PET-OMat-S (machine-learned potential) gives HfTiNb2N4 [P2/m, no. 10] (-2% axial strain in the [010] direction) a volume per atom of 10.8 Å3/atom.